First-principles data

We ran PBE+D3(BJ) on the (010) surface of GeSiAs2O [Cc] (12.7 Å film) (remark: doubtful: it includes the strain energy of another functional's geometry) and found that its surface energy is 0.5 J m-2.